[LDA] AgP2SbSe6 (C2, no. 5): hole effective mass (harmonic mean over directions) = 0.621 m0
[PBE] Ba2LaTaO6 (R-3, no. 148), -1.5% uniaxial strain along [0001] (remark: doubtful): hole effective mass (harmonic mean over directions) = 3.040 m0
[LDA] Cs2In2Br3Cl3 (Fmm2, no. 42) (remark: doubtful): hole effective mass (harmonic mean over directions) = 0.426 m0
[PBE] SbTaO4 (Cmmm) (remark: doubtful): hole effective mass (harmonic mean over directions) = 1.427 m0